At the MS2 level, PtHf₄Si₃ in Pm (remark: doubtful: it includes the strain energy of another functional's geometry) shows a formation energy of -0.8 eV per atom.